## V_C near the interface of SiO2 on the polar faces of 4H-SiC, model 3, 3.8 Å into the 4H-SiC from interface 1, the Si face, (0001), of 4H-SiC against SiO2, at a site bonded to 4 Si
hybrid DFT (HSE06) results
remark: one site in one model; this method missed its lab check
transition level above valence band of amorphous SiO2 (+1/0): 3.88 eV
transition level below conduction band of amorphous SiO2 (+1/0): 3.59 eV
transition level above valence band of 4H-SiC (0/-1): 2.68 eV
transition level below conduction band of 4H-SiC (0/-1): 0.45 eV
transition level above valence band of amorphous SiO2 (0/-1): 5.15 eV
transition level below conduction band of amorphous SiO2 (0/-1): 2.32 eV

## N on O's site near the interface of SiO2 on Si(001), 1.3 Å into the amorphous SiO2 from interface 2, at a site bonded to 2 Si
hybrid DFT (HSE06) results
remark: one site in one model; one charge is only metastable; includes a wider rearrangement of the stack; this method missed its lab check
transition level above valence band of amorphous SiO2 (0/-1): 3.58 eV
transition level below conduction band of amorphous SiO2 (0/-1): 3.89 eV

## an O vacancy near the interface of SiO2 on the polar faces of Al0.25Ga0.75N, 1.4 Å into the amorphous SiO2 from interface 1, the metal face, (0001), of Al0.25Ga0.75N against SiO2, at a site bonded to 1 Ga + 2 Si
hybrid DFT (HSE06) results
remark: one site in one model; a metastable level; includes a wider rearrangement of the stack; the carrier is trapped on other atoms nearby; not converged with the cell's size; this method missed its lab check
transition level above valence band of amorphous SiO2 (+1/0): 3.80 eV
transition level below conduction band of amorphous SiO2 (+1/0): 3.67 eV

## interstitial O near the interface of SiO2 on the polar faces of GaN, 0.2 Å into the GaN from interface 1, the Ga face, (0001), of GaN against SiO2, bonded to 2 Ga + 1 N at charge +2, bonded to 3 Ga at charge -2
hybrid DFT (HSE06) results
remark: one site in one model; a metastable level; this method missed its lab check
transition level above valence band of amorphous SiO2 (-1/-2): 3.12 eV
transition level below conduction band of amorphous SiO2 (-1/-2): 4.35 eV

## O vacancy near the interface of SiO2 on Si3N4 (model 2), 1.3 Å into the amorphous SiO2 from interface 1, at a site bonded to 2 Si
hybrid DFT (HSE06) results
remark: one site in one model; includes a wider rearrangement of the stack; this method missed its lab check
transition level above valence band of amorphous SiO2 (-1/-2): 6.52 eV
transition level below conduction band of amorphous SiO2 (-1/-2): 0.96 eV